crystal	space group	case	functional	remark	result
amorphous Al2O3 surface with an OH density of 7.2 nm⁻²	-	HfCl4 adsorbed on a full inhibitor layer of acetylacetone (enol) (bound by Hacac + OH* → C5H7O2* + H2O; 3.6 per nm²), 1.11 nm² surface unit cell, gas-phase pressure of 10 Pa	transition-state theory on ωB97M-V//r²SCAN+rVV10	not checked against measurements; one patch of a glass that a learned potential made; the slab has a lower form; with estimated vibrations	log10 of the fractional coverage of physisorbed or chemisorbed intact molecules in equilibrium with the gas at 250 °C, not counting reactions 0.0
β-Si3N4(0001) surface terminated with 6.0 OH nm⁻² and 6.0 NH nm⁻²	-	reaction O-H* + Ru(EtCp)2 → O-Ru(EtCp)* + EtCpH (Ru(EtCp)2 = bis(ethylcyclopentadienyl)ruthenium), cell footprint 1.50 nm²	ωB97M-V//r²SCAN+rVV10	r2SCAN+rVV10 missed its lab check on barriers; the slab has a lower form	reaction barrier from the adsorbed state 2.08 eV; transition-state energy referenced to the reactants at infinite separation 1.09 eV
SiOCH, modeled as methylated amorphous SiO2 with 2.8 Si-CH3 and 1.4 OH per nm²	-	reaction O-H* + SiH2I2 → O-SiH2I* + HI at a full inhibitor layer of (dimethylamino)trimethylsilane (bound by SiMe3(NMe2) + H* → SiC3H9* + C2H7N; 0.7 per nm²), cell footprint 1.45 nm²	HSE06-D3(BJ)//r²SCAN+rVV10	not checked against measurements; one patch of a glass that a learned potential made; the slab may have a lower form	transition-state energy referenced to the reactants at infinite separation 0.66 eV; reaction barrier from the adsorbed state 1.45 eV; change in transition-state energy on inhibition, inhibited minus uninhibited, most favourable site on each surface 0.57 eV; adsorbed-product state energy with respect to the isolated reactants -0.30 eV; reaction energy from the separated reactants to the separated products 0.10 eV
wz-GaN:Li,Nb with 16.7% Li and 16.7% Nb as percentages of all cation sites	-	σ = 0, monodomain, single SQS configuration, Ga32Li8Nb8N48	r2SCAN	not checked against measurements; the gap is narrow, which makes responses unsure	elastic constant C11 246 GPa; elastic constant C12 109 GPa; elastic constant C13 81 GPa; elastic constant C33 195 GPa; elastic constant C44 71 GPa
amorphous WO3 with 4.1 OH/nm² (model of the native oxide on W)	-	bis(ethylcyclopentadienyl)ruthenium adsorbed on a full inhibitor layer of bis(dimethylamino)dimethylsilane (bound by SiMe2(NMe2)2 + 2 H* → SiC4H13N* + C2H7N; 2.0 per nm²), 1.46 nm² surface unit cell, gas-phase pressure of 10 Pa	transition-state theory on optB88-vdW//r²SCAN+rVV10	not checked against measurements; one patch of a glass that a learned potential made; with estimated vibrations	log10 of the fractional coverage of physisorbed or chemisorbed intact molecules in equilibrium with the gas at 250 °C, not counting reactions -5.1
[Pb(CH2N5)(H2O)4]+ (solvent: water)	-	roughly square pyramidal, singlet, ligand bound by 1 ring N; ligand, in any protonation state: 5-aminotetrazolate	ωB97M-V/SMD//B3LYP-D4 with no outer waters	-	HOMO eigenvalue -8.829 eV; LUMO level (possibly a diffuse orbital) 0.601 eV; continuum-model energy of solvation -366.7 kJ/mol; dipole moment (origin at the center of mass) 10.59 D
bare TiN(100)	-	reaction [C2H6N]* + Ru(EtCp)(dmpd) → dmpd* + [C2H6N]Ru(EtCp)* (Ru(EtCp)(dmpd) = (2,4-dimethylpentadienyl)(ethylcyclopentadienyl)ruthenium) at a full inhibitor layer of bis(dimethylamino)dimethylsilane (bound by SiMe2(NMe2)2 → SiC4H12N* + C2H6N*; 1.1 per nm²), less one molecule per cell,, 1.78 nm² cell, gas at 10 Pa	transition-state theory on rev-vdW-DF2//r²SCAN+rVV10	not checked against measurements; a structure isn't fully relaxed; from a constrained structure, not a true saddle; its electronic state is in doubt; other bonds change too; with estimated vibrations	lg(r_net / s⁻¹) per site, competing pathways excluded, T = 150 °C -37.2; lg(r_net / s⁻¹) per site, competing pathways excluded, T = 250 °C -30.4; lg(r_net / s⁻¹) per site, competing pathways excluded, T = 350 °C -25.8
gaseous Ni(EtCp)F	-	name: (ethylcyclopentadienyl)fluoronickel	ωB97M-V//ωB97X-D3(BJ)	not checked against measurements; the double hybrid and the other functionals disagree	EA_v 0.96 eV; EA (adiabatic) 1.20 eV; vertical electron detachment energy of the anion 1.81 eV
bare Al(100) following hydrogen adsorption, 3.1 × 10¹⁴ cm⁻² H added	-	removal of one surface atom as AlH3(g), simulation cell with a 1.27 nm² cross-section parallel to the surface	r²SCAN+rVV10	not checked against measurements; an upper bound	energy of removal at the most favourable site found, using surface ligands where any are needed 2.12 eV
amorphous In-Ga oxide (In:Ga = 1:2)	-	O atom (bonded to 3 Ga; 3.86 Å from the defect) (the higher in coupling of 2 such) at interstitial H (charge -1; as H on metal; nearest metals Ga at 1.5 Å, In at 3.0 Å, In at 3.0 Å, Ga at 3.1 Å and Ga at 3.2 Å)	HSE06 on r²SCAN geometries	such values missed their lab check; a learned potential made the glass; usually not the lowest form at this charge	¹⁷O quadrupole coupling constant (C_Q) 4.21 MHz
Ru growth on Ru(10-15) by thermal ALD, half-cycle A: Ru(Me-amd)2(CO)2, half-cycle B: N2H4	-	doses: 10 Pa for 2 s then 100 Pa for 10 s, with 5 s purges, Me-amd: N,N'-dimethylacetamidinate	a mean-field microkinetic model on RPBE//rev-vdW-DF2 (worse than guessing on published processes)	this model missed its lab check; every site acts as a step edge in the model; the precursor already loosens a ligand as it lands; the model has no sink for the precursor's carbon, so any that stays limits growth; no growth of Ru; that may be false, as this functional puts deposition too far uphill	net Ru atom uptake per ALD cycle at 100 °C 0.059 atoms/nm²
loss of one H atom from adsorbed Ru(C2H5)Cl3 to the surface, forming Ru(C2H4)Cl3* and H*, on Al-terminated RuAl(100)	-	-	RPBE//rev-vdW-DF2	-	transition-state energy relative to the adsorbed reactant 1.63 eV
polar orthorhombic (Pca21) Hf0.5Zr0.5O2 with Ga on 6.25% of the cation sites and compensating vacancies on 1.56% of the O sites	-	(111) epitaxial film, +2% biaxial strain, alloy modeled by one Hf15Zr15Ga2O63 SQS	r²SCAN+rVV10	not checked against measurements	computed Eg (counting any defect levels) 3.93 eV
rutile cell of 8 TiO2 formula units with substitution of 1 Al for Ti and 1 F for O	-	(110) layer lattice-matched by strain to IrO2, lowest in energy of the arrangements tried, Cm space group, parent rutile cell axes with a ≤ b	LDA	not checked against measurements; the cell is polar, so this may be a frozen ferroelectric's response; undoped rutile TiO2 comes out much too soft; includes local shifts around the defects	ionic polarization calculated from formal charges 35.8 μC/cm²
zinc-blende InAs	F-43m	Er on In's site, neutral	PBEsol	the host's gap nearly or wholly closes in this functional	Er self-force constant (same in all directions) 9.1 eV/Å²
Sn-doped non-polar orthorhombic HfO2 (Pbcn), Sn on 6.25% of cation sites, 3.12% of O sites vacant and uncompensated	-	unstressed, disorder represented by a single Hf30Sn2O62 quasirandom cell	r²SCAN+rVV10	-	mean Sn charge state from Bader partitioning, positive for electron loss 1.46 e; mean Hf charge state from Bader partitioning, positive for electron loss 2.73 e; mean O charge state from Bader partitioning, positive for electron loss -1.37 e